First-principles data

According to LDA, PtCd2Ag2 [Cm] has an electronic density of states near the Fermi level (within about 0.2 eV) of 0.322 states/eV per atom. According to PBEsol, Ba2GePt4Sb3 [P-4m2] (under biaxial strain of +0.8% in the (110) plane) (remark: doubtful) has an electronic density of states near the Fermi level (within about 0.2 eV) of 0.566 states/eV per atom. At the PBEsol level, Mn3Sc2Ta [P4/mmm] shows an electronic density of states near the Fermi level (within about 0.2 eV) of 1.181 states/eV per atom and a near-EF spin polarization of -72.04 %. According to PBEsol, Hf2FeIn [P4/mmm] has an electronic density of states near the Fermi level (within about 0.2 eV) of 0.719 states/eV per atom, a ⟨vF⟩ of 3.232 10⁵ m/s, a near-EF spin polarization of 24.71 % and a max. atomic spin moment ms of 0.943 μ_B. According to LDA, BaRhIrSn2 [I-4m2] (+2.4% biaxial strain in the (100) plane, other dimensions held) has an electronic density of states near the Fermi level (within about 0.2 eV) of 0.482 states/eV per atom. At the LDA (VWN) level, FePtRh [I4mm] (+3.6% shear deformation between [001] and [100]) (remark: not the ground state) shows an electronic density of states near the Fermi level (within about 0.2 eV) of 1.354 states/eV per atom, a ⟨vF⟩ of 3.415 10⁵ m/s, a near-EF spin polarization of 24.90 % and a max. atomic spin moment ms of 2.477 μ_B. At the PBEsol level, FeRh3Ni3 [I4mm] (on the lattice of FeCo3Ni3) shows an electronic density of states near the Fermi level (within about 0.2 eV) of 1.460 states/eV per atom, a near-EF spin polarization of -3.44 % and a max. atomic spin moment ms of 1.737 μ_B. At the rMGGAC level, Au2BiIn [P4/mmm] (-2.25% uniaxial deformation along [100], cell otherwise fixed) (remark: doubtful: the run may have ended in a false, metastable or unconverged electronic or spin state) shows an electronic density of states near the Fermi level (within about 0.2 eV) of 0.391 states/eV per atom and a ⟨vF⟩ of 10.61 10⁵ m/s. According to LDA, Ag2HgSe3SiTe [Cm] (under biaxial strain of -0.75% in the (010) plane) has an electronic density of states near the Fermi level (within about 0.2 eV) of 0.054 states/eV per atom. At the HSE06 level, Se4TaTe2W2 [P3m1] shows an electronic density of states near the Fermi level (within about 0.2 eV) of 0.460 states/eV per atom. According to vdW-DF-cx, HfZr4Zn [P4/mmm] (-1.5% biaxial strain in the (100) plane) has an electronic density of states near the Fermi level (within about 0.2 eV) of 1.288 states/eV per atom. According to BLYP, B2CrV [Amm2] (under biaxial strain of +1.5% in the (001) plane) has an electronic density of states near the Fermi level (within about 0.2 eV) of 0.582 states/eV per atom and a ⟨vF⟩ of 3.378 10⁵ m/s. At the PBEsol level, BCSi2Ti6 [C2/m] shows an electronic density of states near the Fermi level (within about 0.2 eV) of 0.659 states/eV per atom. According to r²SCAN, NaAlSi [P4/nmm] has an electronic density of states near the Fermi level (within about 0.2 eV) of 0.104 states/eV per atom. According to PBEsol, CuTiW2 [P4mm] has an electronic density of states near the Fermi level (within about 0.2 eV) of 0.933 states/eV per atom and a ⟨vF⟩ of 2.420 10⁵ m/s. At the MS2 level, CuRh8 [I4/mmm] (under 16 GPa) shows an electronic density of states near the Fermi level (within about 0.2 eV) of 1.467 states/eV per atom. At the HSE06 level, In2SbAl2P5 [I-4m2] (on the lattice of In2GaAl2P5) shows an electronic density of states near the Fermi level (within about 0.2 eV) of 0.133 states/eV per atom. According to rev-vdW-DF2, Ga4S4SeTe [C2/m] has an electronic density of states near the Fermi level (within about 0.2 eV) of 0.426 states/eV per atom. According to PBEsol, CoGa2 [P4/mmm] has an electronic density of states near the Fermi level (within about 0.2 eV) of 0.547 states/eV per atom and a ⟨vF⟩ of 5.340 10⁵ m/s. According to PBEsol, CoHfInTi [P4mm] (+2% uniaxial deformation along [110], cell otherwise fixed) has an electronic density of states near the Fermi level (within about 0.2 eV) of 1.256 states/eV per atom, a ⟨vF⟩ of 1.941 10⁵ m/s, a near-EF spin polarization of -9.19 %, a max. atomic spin moment ms of 0.302 μ_B, a strain energy per atom of 3.197 meV per atom and a σ (uniaxial, tension positive) of 3.367 GPa. At the PBEsol+SOC level, AgNb2 [Cmmm] shows an electronic density of states near the Fermi level (within about 0.2 eV) of 0.913 states/eV per atom. At the WC level, MoPt [Pmma] (+1% uniaxial strain along [100]) shows an electronic density of states near the Fermi level (within about 0.2 eV) of 0.748 states/eV per atom and a ⟨vF⟩ of 3.702 10⁵ m/s. At the LDA level, B4VW [Pmmm] (+2% uniaxial deformation along [100], cell otherwise fixed) shows an electronic density of states near the Fermi level (within about 0.2 eV) of 0.464 states/eV per atom. At the BLYP level, Ni4CuAl3 [P4/mmm] (on the lattice of Ni4AuAl3) shows an electronic density of states near the Fermi level (within about 0.2 eV) of 0.559 states/eV per atom. According to r²SCAN, CoGe8Pt [C222] has an electronic density of states near the Fermi level (within about 0.2 eV) of 0.316 states/eV per atom. At the r²SCAN level, MgCd2SeTe2 [Immm] shows an electronic density of states near the Fermi level (within about 0.2 eV) of 0.164 states/eV per atom. At the PBEsol level, Ti3Ir2NiZn2Si [Amm2] shows an electronic density of states near the Fermi level (within about 0.2 eV) of 0.571 states/eV per atom. At the LDA level, MgIr2Ga2 [P4/mbm] (at 3 GPa) shows an electronic density of states near the Fermi level (within about 0.2 eV) of 0.239 states/eV per atom. According to PBEsol, ScFeC2 [Amm2] (+1.6% biaxial strain in the (001) plane) has an electronic density of states near the Fermi level (within about 0.2 eV) of 0.546 states/eV per atom, a ⟨vF⟩ of 2.261 10⁵ m/s, a near-EF spin polarization of -26.56 %, a max. atomic spin moment ms of 0.911 μ_B, a magnetocrystalline anisotropy K per atom (K > 0 for an easy axis) of 0.006 meV per atom and a volumetric magnetocrystalline anisotropy Kmc (positive for easy axis, negative for easy plane) of 0.086 MJ/m³. According to MS2, Ge4NiPd2Pt [Pm] (+4.5% uniaxial deformation along [001], cell otherwise fixed) has an electronic density of states near the Fermi level (within about 0.2 eV) of 0.340 states/eV per atom. According to PBEsol, Cu2LaLiNi2 [P-3m1] has an electronic density of states near the Fermi level (within about 0.2 eV) of 0.522 states/eV per atom. At the r²SCAN level, CNVW [P3m1] shows an electronic density of states near the Fermi level (within about 0.2 eV) of 0.540 states/eV per atom.